DFT results

compound, symmetry, case, functional, remark, result
clean (111) surface of copper, -, "HfCl4 adsorbed on a full inhibitor layer of butyl(dimethylamino)dimethylsilane (bound by SiMe2(nBu)(NMe2) → SiC8H20N* + ½ H2; 1.3 per nm²), 1.48 nm² cell", transition-state theory on rev-vdW-DF2//r²SCAN+rVV10, not checked against measurements; it binds more strongly between the inhibitors; rates may be too high at low temperature; with estimated vibrations, kB T² d ln k_des/dT for molecular desorption at 250 °C 0.39 eV; log10 of the molecular desorption rate constant in s⁻¹ at 150 °C 11.8; log10 of the molecular desorption rate constant in s⁻¹ at 250 °C 12.7
HZO (HfZrO₄), "P2₁, No. 4", "indium at the hafnium position, an ordered alloy", r2SCAN, -, QTAIM charge of the In atom with the defect in the +1 charge state 2.00 e; QTAIM charge of the In atom with the defect in the -1 charge state 2.03 e